| compound | symmetry | theory | remark | harmonic mean of the directional hole effective masses [m_e] |
|---|---|---|---|---|
| Ba2HfPdO6 | Fm-3m, cubic | r2SCAN | doubtful | 2.684 |